Compound, Space group, Theory, Calculated band gap [eV], expt.
2H-CuGaO2, P63/mmc, r2SCAN+U, 1.63, "CuGaO2 (phase not stated): optical gap = 3.6 eV (direct absorption edge, at F and L points)"